Simulation summary

| compound | space group | case | theory | remark | result |
|---|---|---|---|---|---|
| SiC | F-43m | primary C recoil, 22.6 eV PKA bonded to 4 Si, 184-atom supercell, 0 K, recoil along [1 0.08 0.09], 55° from the direction to a bonded neighbor, impact parameter 0.5 Å relative to the C atom 4.3 Å ahead, single trajectory | r²SCAN molecular dynamics | - | potential energy relative to the perfect crystal at 2.36 fs 2.26 eV; potential energy relative to the perfect crystal at 3.55 fs 4.46 eV; potential energy relative to the perfect crystal at 4.78 fs 6.70 eV; potential energy relative to the perfect crystal at 7.47 fs 9.96 eV; potential energy relative to the perfect crystal at 10.56 fs 10.74 eV; potential energy relative to the perfect crystal at 16.66 fs 15.94 eV |
| SiGe | F-43m | primary Ge recoil, E_PKA = 17.2 eV, one run, T = 0 K, 144 atoms, CN = 4 (Si), initial velocity along [0.32 -0.48 1], 26° off the PKA→bonded neighbor vector, impact parameter b = 1.1 Å to Si 2.2 Å ahead | r²SCAN molecular dynamics | - | potential energy relative to the perfect crystal at 59.49 fs 10.41 eV; potential energy relative to the perfect crystal at 92 fs 13.35 eV; potential energy relative to the perfect crystal at 131.75 fs 14.95 eV; potential energy relative to the perfect crystal at 201.3 fs 12.07 eV; potential energy relative to the perfect crystal at 295.7 fs 11.33 eV; potential energy relative to the perfect crystal at 444.75 fs 10.92 eV |
| GaAs | F-43m | primary As recoil, E_PKA = 13.1 eV, single run, coordination 4 Ga, 144-atom box, 0 K, recoil angle ≈3° to [100] and 52° to a PKA-to-neighbor bond vector, impact parameter b = 1.9 Å for Ga 4.3 Å ahead | r²SCAN molecular dynamics | - | potential energy relative to the perfect crystal at 62.1 fs 8.44 eV; potential energy relative to the perfect crystal at 92.14 fs 10.32 eV; potential energy relative to the perfect crystal at 137.14 fs 10.84 eV; potential energy relative to the perfect crystal at 204.64 fs 11.01 eV; potential energy relative to the perfect crystal at 302.14 fs 10.00 eV; potential energy relative to the perfect crystal at 452.14 fs 10.10 eV |
| HfO2 | - | recoiling O atom, monoclinic baddeleyite structure, axes a < b < c, β = 99°, bonded to 4 Hf, 192-atom cell at 0 K, kicked about 3° off the line of one of its bonds, towards that neighbour, 3° from pointing at a bonded neighbour, 53° from the c axis, on a line that passes 0.1 Å from the Hf atom 2.1 Å ahead, one trajectory after a recoil of 35.7 eV | r²SCAN molecular dynamics | the pseudopotentials are a few % off in the closest collision | potential energy relative to the perfect crystal at 27.86 fs 13.06 eV; potential energy relative to the perfect crystal at 41.82 fs 21.39 eV; potential energy relative to the perfect crystal at 62.64 fs 23.04 eV; potential energy relative to the perfect crystal at 93.02 fs 22.89 eV; potential energy relative to the perfect crystal at 140.23 fs 20.75 eV; potential energy relative to the perfect crystal at 207.71 fs 15.31 eV |